Simulation summary

Calculations on Ta substituting for Zr in Ba2ZrTiO6 (P4mm) (1 in 4) with r2SCAN+D3(BJ) yield a substitution energy of 1.89 eV.